{"formula": "tetragonal IrCu8", "sg": "I4/mmm, tetragonal", "case": "-1.5% uniaxial strain along [110]", "xc": "HSE06 hybrid DFT", "density of states within about 0.2 eV of the Fermi level [states/eV per atom]": 0.282, "energy relative to the unstrained cell [meV/atom]": 0.571, "uniaxial stress, positive in tension [GPa]": -0.922}